Simulation summary

* amorphous SiO2 with 4.1 OH per nm², reaction O-H* + MoCp2H2 → O-MoH(C5H5)2* + H2 (MoCp2H2 = bis(cyclopentadienyl)dihydridomolybdenum) at a full inhibitor layer of (dimethylamino)trimethylsilane (bound by SiMe3(NMe2) + H* → SiC3H9* + C2H7N; 2.8 per nm²), less one molecule per cell,, 1.45 nm² cell: r²SCAN+rVV10 (remark: a spectator ligand has slipped on or left its metal; one patch of a glass that a learned potential made; the slab has a lower form) QTAIM charge of the reacting O atom at the transition state -1.54 e, QTAIM charge of the reacting Mo atom at the transition state 1.53 e